Computed values

4H-SiC (P63mc) with a substitutional Mg concentration of 1.3×10²¹/cm³ (2.78% of C lattice sites), periodic array of neutral dopants, site beside 4 Si (quasi-cubic), at the undoped r2SCAN lattice, site symmetry 1, no spin-orbit coupling by TASK on r²SCAN geometries (remark: not checked against measurements; another form is close in energy, and other methods may prefer it) → theoretical mean position of the second-lowest impurity band in the band gap with respect to the valence band top 1.99 eV, theoretical bottom of the second impurity band from the bottom of the gap, referenced to the valence band maximum 1.84 eV, theoretical top of the second-lowest impurity band in the band gap, measured from the valence band maximum 2.14 eV, fraction of states filled in the second-lowest impurity band in the band gap 100 %, share on Mg of the second-lowest impurity band in the gap 2 %, percentage of the second-lowest in-gap impurity band on the neighbors of Mg 34 %
4H-SiC (P63mc) with a substitutional Cd concentration of 3.0×10²¹/cm³ (6.25% of C lattice sites), neutral dopant in a periodic supercell, hexagonal site with 4 Si neighbors, undoped r2SCAN lattice parameters, 3m site symmetry, without SOC by HSE06 on r²SCAN geometries (remark: not checked against measurements; the structure may be peculiar to so small a cell; another form is close in energy, and other methods may prefer it) → theoretical mean position of the second-lowest impurity band in the band gap with respect to the valence band top 2.41 eV, theoretical bottom of the second impurity band from the bottom of the gap, referenced to the valence band maximum 1.98 eV, theoretical top of the second-lowest impurity band in the band gap, measured from the valence band maximum 2.63 eV, fraction of states filled in the second-lowest impurity band in the band gap 100 %, share on Cd of the second-lowest impurity band in the gap 30 %, percentage of the second-lowest in-gap impurity band on the neighbors of Cd 28 %